Simulation summary

| Formula | Symmetry | Method | Enthalpy of formation [eV/atom] |
|---|---|---|---|
| Sc2TeI2 | R-3m, no. 166 | r2SCAN+rVV10 | -1.32 |